HSE06 on r2SCAN geometries run on amorphous In-Ga-Zn oxide (In:Ga:Zn = 4:2:3), O atom (bonded to 1 In and 2 Ga; 3.73 Å from the defect) at an O vacancy with one H 2.2 Å away (charge -1; as H on metal; the missing O was bonded to 2 In and 2 Ga; the metals nearest to the vacant site are In at 1.5 Å, Zn at 1.7 Å, In at 2.3 Å, Ga at 2.8 Å and Ga at 3.7 Å) (remark: such values missed their lab check; a learned potential made the glass; metals trap two of the electrons, and in HSE06 such forms are almost never as stable as charge +1; the sign means little, as η is near 1) finished: ¹⁷O NMR quadrupolar coupling parameter C_Q = 3.35 MHz
r²SCAN run on Ga-Zn-O in the amorphous phase (Ga:Zn at. ratio 2:1), O atom (bonded to 1 Ga and 3 Zn; 2.80 Å from the defect) at interstitial H (charge -1; as H on metal; nearest metals Ga at 1.5 Å, Ga at 2.6 Å, Ga at 2.8 Å, Ga at 3.1 Å and Zn at 3.1 Å) (remark: such values missed their lab check; a learned potential made the glass; usually not the lowest form at this charge; includes a lasting rearrangement of the glass) finished: ¹⁷O NMR quadrupolar coupling parameter C_Q = 2.47 MHz, ηQ = 0.35
HSE06 on r2SCAN geometries run on amorphous In-Ga-Zn oxide (In:Ga:Zn = 1:4:1), O atom (bonded to 3 Ga; 1.77 Å from the defect) at an O vacancy (charge +2; the missing O was bonded to 3 Ga; nearest metals Ga at 2.4 Å, Ga at 2.8 Å, Ga at 2.9 Å, Ga at 3.2 Å and Ga at 3.3 Å) (remark: such values missed their lab check; a learned potential made the glass; includes a lasting rearrangement of the glass) finished: ¹⁷O NMR quadrupolar coupling parameter C_Q = 4.43 MHz
r²SCAN run on amorphous indium gallium zinc oxide with an atomic ratio of In:Ga:Zn = 10:1:1, O atom (bonded to 3 In; 3.68 Å from the defect) at an O vacancy (charge 0; the missing O was bonded to 2 In, 1 Ga and 1 Zn; nearest metals In at 1.4 Å, Ga at 1.7 Å, In at 2.5 Å, Zn at 2.6 Å and In at 3.5 Å) (remark: such values missed their lab check; a learned potential made the glass) finished: ¹⁷O NMR quadrupolar coupling parameter C_Q = 5.03 MHz, ηQ = 0.59